Simulation summary

intermetallic VNiGa2 (space group P4/mmm) | DFT-r2SCAN | lattice constant a: 2.719 Å | lattice constant c: 6.939 Å | density: 8.064 g/cm³ | mean distance to the nearest neighbour: 2.540 Å
gold silicide (Au4Si) (space group I-42m), uniaxial strain ε = -4.5% along [110] | DFT-r2SCAN | lattice constant a: 5.659 Å | lattice constant c: 5.592 Å | density: 15.17 g/cm³ | mean distance to the nearest neighbour: 2.489 Å | shortest distance from Si to its first shell of neighbours: 2.478 Å | longest distance from Si to its first shell of neighbours: 2.600 Å
HgMg3Se3Te (space group P3m1), (11-20) biaxial strain, ε = -1.2% | DFT-HSE06 | lattice constant a: 4.324 Å | lattice constant c: 13.82 Å | density: 4.678 g/cm³ | mean distance to the nearest neighbour: 2.615 Å | shortest distance from Hg to its first shell of neighbours: 2.663 Å | longest distance from Hg to its first shell of neighbours: 2.763 Å
RbScSbH (space group P3m1) | DFT-HSE06 | lattice constant a: 4.747 Å | lattice constant c: 6.497 Å | density: 3.317 g/cm³ | mean distance to the nearest neighbour: 2.393 Å | mean distance from Sc to its nearest neighbour: 1.894 Å
potassium lead zirconium telluride (K2PbZrTe4) (space group P2/m) | DFT-r2SCAN | lattice constant a: 7.932 Å | lattice constant b: 4.427 Å | lattice constant c: 8.450 Å | density: 5.184 g/cm³ | mean distance to the nearest neighbour: 3.125 Å | β of the conventional cell: 106.7 °
ordered WSi0.75Ge1.25 (space group Imm2), at 5 GPa | DFT-r2SCAN | lattice constant a: 4.605 Å | lattice constant b: 9.212 Å | lattice constant c: 7.979 Å | density: 11.60 g/cm³ | mean distance to the nearest neighbour: 2.610 Å | shortest distance from Ge to its first shell of neighbours: 2.593 Å
ordered InP0.8Sb0.2 (space group Imm2) | DFT-r2SCAN | lattice constant a: 4.266 Å | lattice constant b: 21.35 Å | lattice constant c: 6.022 Å | density: 4.964 g/cm³ | mean distance to the nearest neighbour: 2.582 Å
InGa2P2As (space group I-4m2), at 1 GPa | DFT-r2SCAN | lattice constant a: 3.985 Å | lattice constant c: 17.03 Å | density: 4.804 g/cm³ | mean distance to the nearest neighbour: 2.413 Å | shortest distance from In to its first shell of neighbours: 2.522 Å | longest distance from In to its first shell of neighbours: 2.522 Å